Simulation summary

Task: estimate the RPBE//r2SCAN+rVV10 result for the reaction N-TaCl4* + NH3 → N-TaCl3(NH2)* + HCl (co-reactant's ligand exchange; following N-H* + TaCl5 → N-TaCl4* + HCl; the grafted Ta is bonded to one N of the surface; one surface proton has also moved) on β-phase Si3N4(0001) with surface group densities of 6.0 nm⁻² (NH2) and 6.0 nm⁻² (NH) (surface cell area 1.50 nm²) (remark: r2SCAN+rVV10 missed its lab check on barriers; the saddle may be that of another motion).
Answer: activation barrier (largest rise from a minimum to a saddle) 1.10 eV and transition-state energy (relative to the separated reactants) 0.70 eV

Q: What does r2SCAN+rVV10 give for the etch step (*Si)2SiCl2 + HCl(g) → (*Si)SiCl3 + *SiH (HCl breaking the Si-Si back bond; once the site has reacted with 1 Cl2) on Si0.5Ge0.5(100)-2×1 with one Cl saturating the dangling bond of each dimer atom (reactant geometry at Si: r(Si–Cl) = 2.04, 2.06 Å and r(Si–Si) = 2.33, 2.33 Å, scissile bond 2.33 Å, A_cell = 1.22 nm²) (remark: this method missed its lab check on barriers; includes the strain of a crowded layer; one random arrangement of the alloy)?
A: The activation barrier (from the adsorbed state) is 1.76 eV, the transition-state energy (relative to the separated reactants) is 1.58 eV, the reverse barrier is 2.39 eV and the overall barrier (largest rise from any state to a later one) is 1.76 eV.

Q: What does HSE06-D3(BJ)//r2SCAN+rVV10 with a CCSD(T) cluster correction give for the etch step (*O)3Si(CH3) + HF(g) + H2O(g) → (*O)3SiF + CH4(g) + H2O(g) (HF replacing CH3, with H2O as the proton's relay) on Si-CH3-terminated α-cristobalite SiO2(101) at 4.9 groups nm⁻² (1.63 nm² supercell) (remark: r2SCAN+rVV10 missed its lab check on barriers)?
A: The activation barrier (from the adsorbed state) is 2.31 eV, the transition-state energy (relative to the separated reactants) is 1.55 eV and the reverse barrier (from the adsorbed products) is 3.55 eV.

Q: What does HSE06-D3(BJ)//r2SCAN+rVV10 give for the reaction O-H* + SiCl4 → O-SiCl3* + HCl (first ligand exchange) on hydroxylated ZnO(10-10) (wurtzite) with 3.0 terminal OH, 3.0 bridging OH and 3.0 H2O per square nanometre (surface cell area 1.34 nm²) (remark: r2SCAN+rVV10 missed its lab check on barriers; a barrierless path may exist; a higher saddle may lie on the way; a lower path may exist; the saddle covers only part of the step)?
A: The activation barrier (from an intermediate) is 1.93 eV, the transition-state energy (relative to the separated reactants) is 0.34 eV and the reverse barrier (from an intermediate) is 1.43 eV.

Q: What does HSE06-D3(BJ)//r2SCAN+rVV10 with a ωB97M-V cluster correction give for the etch step (*Ge)SiH2Cl + HCl(g) → *GeH + SiH2Cl2(g) (HCl breaking the last Si-Ge back bond) on H/Ge(111) at a coverage of one H on every top-layer Ge atom (1.25 nm² supercell) (remark: r2SCAN+rVV10 missed its lab check on barriers)?
A: The activation barrier (from the adsorbed state) is 1.66 eV, the transition-state energy (relative to the separated reactants) is 1.45 eV and the reverse barrier (from the adsorbed products) is 2.19 eV.

Q: What does ωB97M-V//r2SCAN+rVV10 give for the reaction Cl* + H* → HCl(g) (recombinative desorption) at two top atoms that face each other across a trough (Ga-Cl and N-H) on otherwise clean (10-10)-oriented GaN surface (surface cell area 1.32 nm²) (remark: r2SCAN+rVV10 missed its lab check on barriers; no saddle was found)?
A: The activation barrier is 2.91 eV.

Q: What does HSE06-D3(BJ)//r2SCAN+rVV10 give for the etch step (*Si)2(*SiH)Si(NH2) + HF(g) → (*Si)(*SiH)SiF(NH2) + *SiH (HF breaking the Si-Si back bond) on Si(100)-(2×1), with one NH2 and one H on each dimer, and every NH2 on the same side of the row (1.18 nm² cell) (remark: r2SCAN+rVV10 missed its lab check on barriers)?
A: The activation barrier (from the adsorbed state) is 1.96 eV, the transition-state energy (relative to the separated reactants) is 1.21 eV and the reverse barrier is 1.75 eV.

Task: estimate the HSE06-D3(BJ)//r2SCAN+rVV10 result for the reaction O-InCl2* + H2O → O-InCl(OH)* + HCl (co-reactant's ligand exchange; following O-H* + InCl3 → O-InCl2* + HCl; the grafted In is bonded to one O and two OH of the surface) on hydroxyl-terminated β-Ga2O3(010), 5.8 terminal OH and 5.8 bridging OH per nm² (surface cell area 1.37 nm²) (remark: r2SCAN+rVV10 missed its lab check on barriers; the barrier may be largely the molecule's release from another site).
Answer: activation barrier (from the adsorbed state) 1.18 eV, transition-state energy (relative to the separated reactants) 0.40 eV, reverse barrier (from the adsorbed products) 0.23 eV and overall barrier (largest rise from any state to a later one, desorption included) 1.30 eV